amorphous InGaZnO4 of low density (5.53 g/cm³), O vacancy holding one H (charge -1; with two electrons trapped on metals); DFT (r2SCAN) (remark: not checked against measurements; a learned potential made the glass; with the core hole its sign may differ; some sites may ionize in a larger cell; some sites aren't minima in HSE06; some sites include a lasting rearrangement of the glass; most sites are probably less stable than at charge +1); 1σ spread over 29 sites of the initial-state O 1s core-level shift, site-averaged over O atoms within 4 Å of the defect, relative to those atoms without the defect: 0.12 eV